DFT results

At the r²SCAN+rVV10 level, Tl2CrO4 [Pnma] shows an E_form of -1.56 eV atom⁻¹. Experimentally, it has a formation enthalpy of -225.8 kcal/mol (298 K).
At the r²SCAN level, MgZn7O8 [P3m1, no. 156] shows an E_form of -1.79 eV atom⁻¹.
At the r²SCAN level, Sr8Ca18MgO27 [R-3m, no. 166] shows an E_form of -3.09 eV atom⁻¹.
At the r²SCAN+rVV10 level, CuCd2InS4 [I-4] shows an E_form of -0.70 eV atom⁻¹.
According to PBEsol, Fe4Co5 [I4/mmm, no. 139] has an E_form of 0.03 eV atom⁻¹.
At the r²SCAN level, NbZn15Sn16As24N8 [P1, no. 1] shows an E_form of -0.11 eV atom⁻¹.
At the r²SCAN+rVV10 level, antiperovskite Mn3InN shows an E_form of -0.37 eV atom⁻¹.
According to r²SCAN, melilite-type Dy2Be2GeO7 has an E_form of -3.14 eV atom⁻¹.